crystal & symmetry & case & theory & remark & result \\
\hline
AgLiCl₂ & R3̄m & (101̄0)-oriented surface, 5.4 Å thick film & LDA & doubtful: it includes the strain energy of another functional's geometry & surface formation energy 0.30 J m-2 \\
La₂CoIn₈ & P4/mmm & - & GGA-PBEsol & - & electronic DOS in a window of about ±0.4 eV centered on the Fermi energy 0.470 states/eV per atom \\